Sc3Si5 on silicon with a substrate doping of 3 × 10²⁰ cm⁻³ by our DFT code (r²SCAN) => electron barrier 0.0390 eV, Fermi level's depth in the slab's own bands 0.00 eV, log10 of the n-type contact resistivity -9.37 Ω cm²
Y3Si5 contact to 2 × 10²⁰ cm⁻³ doped Si with Sc first and 1/3 Ga in atomic plane 1 by our DFT code (PBE) => electron barrier 0.253 eV, work of separation 2.64 J/m², Fermi level's depth in the slab's own bands 0.00 eV, log10 of the p-type contact resistivity -8.57 Ω cm²
Ti overlayer separated from the (110) face of GaP by 1 silicon planes by our DFT code (LDA) => electron barrier 1.43 eV, log10 of the density of mid-gap states 14.07 per eV and cm², work of separation 3.34 J/m²
NiSi2-contacted silicon with a type-B interface and 1/3 B occupancy of plane 0 at a doping level of 2.5×10²⁰/cm³ by PBEsol interface lineup with HSE06 bulk band edges including spin-orbit coupling => electron barrier 0.861 eV
type-A epitaxial CoSi2 on 2.5 × 10²⁰ cm⁻³ doped Si with 1/3 phosphorus occupancy in plane 0 by VASP (PBE) => electron barrier 0.350 eV, Fermi level's depth in the slab's own bands 0.00 eV, log10 of the p-type contact resistivity -8.84 Ω cm²
Al overlayer separated from the (110) face of GaP by 3 silicon planes by our DFT code (LDA) => electron barrier 1.91 eV, log10 of the density of mid-gap states 13.22 per eV and cm², work of separation 2.46 J/m²
Al–ZnS–GaP(110) heterostructure with 3 atomic planes of ZnS by our DFT code (LDA) => electron barrier 1.84 eV, log10 of the density of mid-gap states 12.68 per eV and cm², work of separation 1.59 J/m²
Au–BeTe–InP(110) heterostructure with 3 atomic planes of BeTe by our DFT code (PBE) => electron barrier 0.666 eV, work of separation 1.15 J/m²
Lu3Si5 on silicon with a substrate doping of 3 × 10²⁰ cm⁻³ by our DFT code (PBE) => electron barrier -0.00148 eV, work of separation 2.56 J/m², Fermi level's depth in the slab's own bands 0.0015 eV, log10 of the p-type contact resistivity -8.40 Ω cm²
Zr3Si5 contact to 3 × 10²⁰ cm⁻³ doped Si with Sc first and 1/3 Ga in atomic plane 2 by our DFT code (r²SCAN) => electron barrier 0.457 eV, Fermi level's depth in the slab's own bands 0.00 eV, log10 of the p-type contact resistivity -8.83 Ω cm²
Ir–AlP–GaP(110) heterostructure with 2 atomic planes of AlP by our DFT code (LDA) => electron barrier 1.68 eV, log10 of the density of mid-gap states 13.42 per eV and cm², work of separation 2.42 J/m²
Rh on 3-plane AlP on Si(110) by our DFT code (PBE) => electron barrier 1.01 eV, log10 of the density of mid-gap states 13.14 per eV and cm², work of separation 1.98 J/m²
Ag–MgS–GaAs(110) heterostructure with 3 atomic planes of MgS by our DFT code (r²SCAN) => electron barrier 1.38 eV
Ag–MgS–InP(110) heterostructure with 3 atomic planes of MgS by our DFT code (LDA) => electron barrier 0.983 eV, work of separation 1.34 J/m²
Ti–MgS–InP(110) heterostructure with 1 atomic planes of MgS by our DFT code (r²SCAN) => electron barrier 0.285 eV
SrIrO3 on AO-terminated BaZrO3 under +0% strain by HSE06 conduction edge with PBEsol band alignment => electron barrier 2.31 eV